First-principles data

* LuScN<sub>2</sub> in C2/m: r2SCAN average of the 6 shortest interatomic distances from the Lu site 2.325 angstrom
* K<sub>2</sub>LuInO<sub>4</sub> in P2/m: r2SCAN average of the 6 shortest interatomic distances from the Lu site 2.248 angstrom